At the r²SCAN+rVV10 level, delafossite AgInO2 (space group R-3m) shows a mass density of 7.25 g/cm3, a decomposition energy ΔE_d (compound minus competing phases) of -21 meV/atom and a cohesive energy of 4.15 eV atom⁻¹.